Computed values

HSE06 ΔSCF on r2SCAN+rVV10 geometries run on dried amorphous SiO2, with strained, exposed Si and 1.4 free OH per nm², C atom (in C4H10N; bonded to 2 H, N and C; one of 2 alike) of reacted SiH2(NEt2)2 (split into C4H12NSi (on O) and C4H10N (on Si)), coverage 0.69 per nm² (remark: not checked against measurements; one small patch, and a learned potential made the glass; the surface is metastable, as it has a lower form; other products may be lower) finished: shift in C 1s binding energy relative to C bonded to 2 H, N and C in gas-phase SiH2(NEt2)2 (BDEAS) = 0.06 eV
ωB97X-D3(BJ) run on gaseous SiH2ClOC(CF3)(CHC(CF3)(O)) finished: dipole moment μ = 1.23 D
PBEsol ΔSCF on r2SCAN+rVV10 geometries run on amorphous HfO2 surface at a coverage of 6.7 F atoms per nm², Cl atom (bonded to Ti; Cl-Ti 2.19 Å) of intact adsorbed TiCl4, coverage 0.84 per nm² (remark: its lab check passed, but had no case like this; one small patch, and a learned potential made the glass; the surface is metastable, as it has a lower form; a bond of the surface opens) finished: Cl 2p3/2 core-level binding energy (CLBE, from the surface's pre-adsorption vacuum level, aligned to one measured peak) = 204.15 eV
DFT (r2SCAN) run on O vacancy with 2 N in place of 2 O beside it near the interface of amorphous Al2O3 on β-Ga2O3(-201), 1.1 Å into the amorphous Al2O3 from interface 1 (remark: one site in one model; a lower structure may be missing; involves a charge at which two N have bonded as N2 or its anion; the defect moves or rebonds away from this site; includes a wider rearrangement of the stack; not checked against measurements) finished: passivation reaction energy (negative if exothermic) exchanging atoms with N2 molecules and O2 molecules (Fermi level at mid-gap of β-Ga2O3) = 5.73 eV
r2SCAN ΔSCF on r2SCAN+rVV10 geometries run on clean Al(111), surface Al atom (bonded to 6 Al, and to Cl of the adsorbate; 0.3 Å above the adsorbate-free surface's top heavy atom; one of 4 alike) beside intact adsorbed MoCl5, coverage 0.91 per nm² (remark: its lab check passed, but had no case like this; may be in another magnetic state) finished: binding energy of the Al 2p3/2 photoemission line (zero at the Fermi level, calibrated using one measured line) = 72.46 eV, Al 2p3/2 binding energy shift relative to the substrate peak = -0.19 eV, ΔBE_initial(Al 2p3/2) vs. substrate peak = 0.47 eV, final-state contribution to the Al 2p3/2 core-level shift relative to the substrate peak = -0.66 eV
HSE06 on r2SCAN geometries run on a-In–Ga–Zn–O with cation ratio In:Ga:Zn = 1:1:2, O atom (bonded to 3 In and 1 Zn; 3.19 Å from the defect) at an O vacancy with one H 2.2 Å away (charge -1; as H on metal; the missing O was bonded to 2 Ga and 1 Zn; the metals nearest to the vacant site are Ga at 1.6 Å, Zn at 1.7 Å, Ga at 2.7 Å, Zn at 3.1 Å and Zn at 3.2 Å) (remark: such values missed their lab check; a learned potential made the glass; metals trap two of the electrons, and in HSE06 such forms are almost never as stable as charge +1; includes a lasting rearrangement of the glass) finished: ¹⁷O quadrupole coupling C_Q (eQV_zz/h) = 2.05 MHz
PBEsol on HSE06 geometries run on beta-Si3N4 (space group P63/m, hexagonal), substitutional osmium impurity at the silicon site (Os_Si), charge -1, spin 1/2, about Cs symmetry, nucleus: Si with 4 N at 1.67 to 1.73 Å, 3.15 Å from the atom with the most spin (remark: the isotropic part lacks core polarization) finished: isotropic HFCC of ²⁹Si = -14.1 MHz, ²⁹Si anisotropic HFCC A_aniso (A∥ = A_iso + 2A_aniso) = -1.47 MHz
r2SCAN+rVV10 run on Si(100)-(2×1) with two Br atoms per dimer, one at each end, Cl atom (in CH3AlCl; bonded to Al) of reacted AlMe2Cl (split into CH3AlBrCl (with Br from the slab, with no bond to the surface) and CH3 (on Si)), coverage 0.85 per nm² (remark: other products may be lower) finished: d(Cl–Al) = 2.11 angstrom, height relative to the topmost heavy atom of the surface before adsorption = 3.1 angstrom
ωB97M-V//ωB97X-D3(BJ) run on gas-phase ion-pair formation e⁻ + MnCp(CO)2(NH3) → MnCp(CO)2⁻ + NH3⁺ + e⁻ (remark: not checked against measurements; the double hybrid and the other functionals disagree) finished: E_th (thermochemical, 0 K) = 9.91 eV
RPBE on rescaled r2SCAN geometries run on Al3Ir (space group P63/mmc, hexagonal), unsupported nanowire of diameter 0.85 nm with its axis along [2-1-10], made, 16 atoms per repeat, as Al12Ir4 (remark: partly reconstructed from the ideal cut) finished: electronic density of states at the Fermi energy, N(E_F) = 0.402 states/(eV atom)
optB88-vdW//rev-vdW-DF2 run on loss of one F atom from adsorbed RuF5 to the Ru(0001) surface, leaving RuF4* and F*, at a fluorine precoverage of 11.8 atoms per nm², 1.02 nm² cell (remark: the same calculation in rev-vdW-DF2 missed its lab check on clean surfaces' barriers; the barrier may be too high, as the path starts above the reactants' lowest state) finished: E_TS relative to the gas-phase reactant = 0.51 eV, change in transition-state energy from the clean surface, with both energies relative to the gas = 4.75 eV
ωB97M-V without VV10//ωB97X-D3(BJ) run on gaseous WF5(NiPr2), name: (diisopropylamido)pentafluorotungsten finished: μ = 6.12 D
LDA on PBEsol geometries run on NiSi (space group Pnma), randomly placed Zn atoms on Si sites, 6.2 per 100 lattice sites, or 12% of the Si sites (remark: a cell changed shape, which a film might not allow) finished: electronic density of states at the Fermi energy, N(E_F) = 0.25 states/(eV atom)
DFT (r2SCAN) run on amorphous Ga-Zn oxide (Ga:Zn = 1:1), O atom (bonded to 3 Ga; 3.84 Å from the defect) at interstitial H (charge -1; as H on metal; nearest metals Zn at 1.7 Å, Ga at 1.8 Å, Zn at 3.1 Å, Zn at 3.2 Å and Ga at 3.2 Å) (remark: not checked against measurements; a learned potential made the glass; usually not the lowest form at this charge; without the cell's charged background, about 0.2 eV higher per unit of positive charge; with the core hole its sign may differ) finished: initial-state ΔBE(O 1s) vs. the O mean in the defect-free film = -0.27 eV, O 1s BE shift (initial state only, same atom, defective minus pristine) = -0.48 eV
HSE06 on r2SCAN geometries run on a-In–Ga–Zn–O with cation ratio In:Ga:Zn = 2:3:1, O atom (bonded to 1 In and 3 Ga; 3.02 Å from the defect) at an O vacancy with one H 6.0 Å away (charge -1; as H on metal; the missing O was bonded to 1 In and 2 Ga; the metals nearest to the vacant site are In at 2.0 Å, Zn at 2.3 Å, Ga at 2.5 Å, Ga at 3.0 Å and In at 3.1 Å) (remark: such values missed their lab check; a learned potential made the glass; it may ionize in a larger cell; metals trap two of the electrons, and in HSE06 such forms are almost never as stable as charge +1) finished: ¹⁷O quadrupole coupling C_Q (eQV_zz/h) = -2.95 MHz
DFT (r2SCAN) run on rearranged form of amorphous Al2O3 with F, one impact of a neutral 25 eV Ar atom, incident along the normal, aimed at a point 0.1 Å from the highest Al atom, on a line that passes 0.84 Å from F 1.3 Å above the top and 0.10 Å from Al at the top, slab at 0 K, at the moment of the greatest force on the projectile (remark: not checked against measurements; one trajectory, not a mean; a learned potential made the glass) finished: system potential energy measured from that of the unperturbed target and the free projectile = 6.68 eV
hybrid DFT (HSE06) run on wurtzite GaN (space group P63mc), Fe on Ga's site next to P on N's site, in its lowest form at each charge (remark: not checked against measurements) finished: (0/+1) charge transition level above the VBM = 0.94 eV, pressure coefficient of the (+1/0) transition level relative to the valence band maximum = 9 meV/GPa, d(E_C − E_T)/dp, +1/0 level = 29 meV/GPa
BEEF-vdW on rev-vdW-DF2 geometries run on bare tetragonal SrTiO3(001), TiO2-ended, ordered monolayer of the thiol C10H5F17S (R-SH → RS* + H*, R = 1H,1H,2H,2H-perfluorodecyl, H* on a surface anion), 2.2 molecules per nm², 2 per cell (remark: this kind of calculation missed its lab check; such changes were mostly too negative) finished: ΔΦ (vacuum level shift, no band bending) = 0.66 eV
r2SCAN+rVV10//rev-vdW-DF2 run on reaction RhCp(CO)2* + O* → Rh(CO)2* + cyclo[CH(O)CHCHCHCH]* on Rh(100) (remark: the same calculation in rev-vdW-DF2 missed its lab check; an adsorbate's ring lies on the surface, and has nearly left its metal; the path's real top is probably higher; only an estimate, as no saddle converged) finished: activation energy relative to the separately adsorbed reactants = 1.14 eV
hybrid DFT (HSE06) run on wurtzite AlN (space group P63mc, hexagonal), substitutional oxygen impurity at the nitrogen site neighboring a substitutional titanium impurity at the aluminum site (O_N–Ti_Al), charge 0, spin 1, about Cs symmetry, nucleus: O with 3 Al at 1.86 to 1.89 Å and 1 Ti at 2.16 Å, part of the defect, 2.16 Å from the atom with the most spin finished: ¹⁷O principal hyperfine coupling constant (smallest in magnitude) = -0.58 MHz, intermediate-magnitude principal value of the ¹⁷O hyperfine tensor = -1.33 MHz, largest-magnitude principal value of the ¹⁷O hyperfine tensor = 4.18 MHz, core-polarisation term of the isotropic ¹⁷O HFCC = 1.32 MHz
DFT (r2SCAN) run on 4H-SiC, substitutional sulfur impurity at the carbon site neighboring a substitutional vanadium impurity at the silicon site, in its lowest form at each charge (remark: not checked against measurements) finished: charge-state +2 relaxation volume, Fermi level pinned to the valence band edge = 11.7 Å3, relaxation volume ΔV_rel of the +2 charge state, Fermi energy at the conduction band edge = 12.5 Å3, sensitivity of the defect formation energy to biaxial tensile strain in the (001) plane, charge state +2, electron chemical potential at the VBM = -490 meV/%, dE_f/dε for uniaxial stress ∥ [100] (ε > 0 in tension, q = +2, E_F = E_VBM, min. over orientations) = -197 meV/%, maximum strain derivative of the defect formation energy over orientations, uniaxial tension along [100], charge state +2, Fermi level at the VBM = -194 meV/%
r2SCAN ΔSCF run on monoclinic ZrO2, substitutional carbon impurity at the oxygen site neighboring a substitutional tantalum impurity at the zirconium site (C_O–Ta_Zr), charge -1, on the O site with 4 Zr at 2.15 to 2.27 Å, atom: Ta with 1 C at 1.98 Å and 6 O at 2.01 to 2.27 Å, part of the defect (remark: such values missed their lab check, which had only other elements; the frozen core may make Ta's shifts 10 to 20% too large) finished: Ta 4f BE shift referenced to the tantalum-on-zirconium defect with charge +1 = -1.90 eV, initial-state component of the Ta 4f XPS chemical shift, referenced to tantalum substituting for zirconium in the +1 charge state = -1.55 eV, final-state contribution to the Ta 4f core-level shift relative to Ta on the Zr site in charge state +1 = -0.35 eV
HSE06 ΔSCF on r2SCAN geometries run on a-In–Ga–Zn–O with cation ratio In:Ga:Zn = 2:1:3, In atom (with a share of the trapped electrons; neighbours O at 2.11, 2.19, 2.26 and 2.57 Å; nearest metal Zn at 2.57 Å; 1.8 Å from the defect) at an O vacancy holding one H (charge -1; as H on metal; the missing O was bonded to 1 In and 2 Zn; nearest metals Zn at 1.2 Å, In at 1.8 Å, Zn at 2.0 Å, Zn at 3.2 Å and Zn at 3.3 Å) (remark: not checked against measurements; a learned potential made the glass; it may ionize in a larger cell; metals trap two of the electrons, and in HSE06 such forms are almost never as stable as charge +1; without the cell's charged background, about 0.2 eV higher per unit of positive charge) finished: In 3d core-level shift (CLS) from the mean In binding energy in the pristine film = -0.62 eV
DFT (r2SCAN) run on BeSe (space group F-43m, cubic), in tension along [110], other stresses relaxed finished: volume strain ε_V in tension at ε = 30% = 13.4 %
RPBE//rev-vdW-DF2 run on Al–CH3 bond cleavage in adsorbed Al(CH3), giving Al* + CH3*, on Al/Ru-terminated RuAl(110) (remark: this method puts whole depositions too far uphill) finished: reaction energy at infinite separation of the adsorbed species = 0.76 eV
DD-r2SCAN run on bixbyite In2O3 (space group Ia-3), Te on O's site, net spin 1 μB at charge +5 and 0 μB at charge +4 (remark: one charge is never the lowest (negative U); it has rearranged away from the named sites; an unsure charge correction; such values missed their lab check) finished: relaxation energy in charge state +5, from the equilibrium geometry of charge state +4 = 0.91 eV, Huang–Rhys S of the final charge state +5 after a vertical transition at the geometry of charge state +4 = 29, 1D effective phonon energy ħΩ, charge +5, +5/+4 CCD = 27 meV, relaxation energy in charge state +4, from the equilibrium geometry of charge state +5 = 1.01 eV, Huang–Rhys S of the final charge state +4 after a vertical transition at the geometry of charge state +5 = 31, 1D effective phonon energy ħΩ, charge +4, +5/+4 CCD = 29 meV
LAK on r2SCAN geometries run on amorphous-phase InGaZnO4, Zn atom (bonded to 4 O; 3.31 Å from the defect) at an O vacancy with one H 4.0 Å away (charge -1; as H on metal; the missing O was bonded to 1 In, 1 Ga and 1 Zn; the metals nearest to the vacant site are Ga at 1.4 Å, In at 1.7 Å, Zn at 2.2 Å, Zn at 3.3 Å and In at 3.5 Å) (remark: such values missed their lab check; a learned potential made the glass; metals trap two of the electrons, and in HSE06 such forms are almost never as stable as charge +1) finished: zinc-67 quadrupolar coupling C_Q = 17.4 MHz
DFT (r2SCAN) run on TiB2 (space group P6/mmm), F trapped at a vacancy of B (remark: not checked against measurements) finished: log₁₀(N_vac/N_host) for a trapped F fraction of 0.5 at T = 100 °C = -47.9, log₁₀(N_vac/N_host) for a trapped F fraction of 0.5 at T = 400 °C = -26.7, log₁₀(N_vac/N_host) for a trapped F fraction of 0.5 at T = 800 °C = -16.9
HSE06 ΔSCF run on HfO2/SiO2 (IL)/Si(001), O atom (bonded to 4 Hf at 2.09 to 2.51 Å; 4.2 Å from the defect's centre; 3.6 Å into the amorphous HfO2 from the SiO2/HfO2 interface nearest the channel's upper face) at an O vacancy (charge +2; 4.5 Å into the amorphous HfO2 from the SiO2/HfO2 interface nearest the channel's upper face) in a stack (remark: atoms' shifts narrowly missed their lab check; one small model of the interface; includes a wider rearrangement of the stack; a final state kept from drawing electrons into an empty level; includes this model's interface dipole) finished: O 1s core-level shift relative to the mean binding energy inside the defect-free amorphous SiO2 on the channel's upper face = -0.92 eV
hybrid DFT (HSE06) run on P42/nmc tetragonal HfO2 containing 3.12% lanthanum and 3.12% phosphorus on the metal sites, stress-free, one quasi-random Hf30LaPO64 cell (remark: not checked against measurements; the tetragonal cell is distorted, and is tetragonal only on average) finished: calculated E_gap (counting any defect levels) = 6.3 eV
hybrid DFT (HSE06) run on HfZrO4 (space group Cmmm, orthorhombic), substitutional titanium impurity at the hafnium site (Ti_Hf) (remark: less sure for a partly filled d or f shell; the carriers may be the host's own; a charge may not be stable; the host's gap may be too narrow; this method missed its lab check) finished: (−2/−1) charge transition level below the CBM = 0.32 eV
PBEsol on HSE06 geometries run on Si3N4 on the polar faces of Al0.25Ga0.75N, N vacancy (charge +1; 1.2 Å into the amorphous Si3N4 from the interface at the metal face (0001) of Al0.25Ga0.75N; nearest its centre are Ga at 1.8 Å, Si at 1.8 Å and Si at 1.8 Å) in a stack (remark: atoms' shifts narrowly missed their lab check; one small model of the interface) finished: defect-induced initial-state N 1s CLS of a single atom at 3.6 Å from the centre of the defect = 0.34 eV, defect-induced initial-state Ga 2p CLS of a single atom at 3.6 Å from the centre of the defect = 0.43 eV